We ran DFT-r2SCAN on an O atom (bonded to 1 In and 2 Zn; 3.52 Å from the defect) at an O vacancy (charge 0; the missing O was bonded to 1 In and 2 Zn; nearest metals In at 1.2 Å, Zn at 1.8 Å, Zn at 1.8 Å, In at 3.4 Å and Zn at 3.5 Å) in amorphous In-Zn-O with In:Zn = 1:1 (remark: not checked against measurements; a learned potential made the glass; with the core hole its sign may differ) and found that its initial-state O 1s core-level shift (CLS) from the mean O binding energy in the defect-free film is -0.25 eV and its initial-state O 1s core-level binding energy shift relative to the same atom in the defect-free structure is -0.04 eV.